Calculated properties

| formula | symmetry | case | functional | remark | result |
|---|---|---|---|---|---|
| Al(N(CH3)2)3 adsorbed on Al/Sc-terminated Al3Sc(111) precovered with 2.0 (MeCp) per nm² | - | cell cross-section 2.03 nm^2 | rev-vdW-DF2 | the surface itself rearranges | work-function difference between the surface with and without the adsorbate -0.10 eV; upper end of the adsorbate's harmonic vibrational spectrum 3104 cm-1 |
| 2H-WSe2 | - | defect pair of substitutional Ta on the W site and substitutional O on the Se site, 2H polytype, at the measured lattice, charge -1, Cs symmetry, local vibrational mode: the 4th highest of 4, mostly of atoms other than the defect's O, in a phonon gap | r²SCAN | its lab check passed, but had no case like this | harmonic frequency ω 159 cm-1 |
| theta-Al2O3 | C2/m | defect pair of a vacant O site and substitutional C on the O site, most stable configuration on the diffusion path | r²SCAN | a rival form or path lies close; not checked against measurements | min eig(P_ij), elastic dipole tensor, q = -2, E_F − E_VBM = 0 (positive for expansion) 7.0 eV; elastic dipole tensor, middle principal component, q = -2, E_F at VBM, positive if the defect expands the lattice 9.4 eV; highest elastic dipole principal value for the defect with charge -2, Fermi level at the top of the valence band (expansion positive) 15.6 eV |
| gaseous AlMe2(GeH3) | - | name: (germyl)dimethylaluminium | binary-encounter-Bethe (BEB) theory on Hartree-Fock orbitals with an ωB97M-V threshold | this method missed its lab check | σ_max (total electron-impact ionization) 14.0 Å² |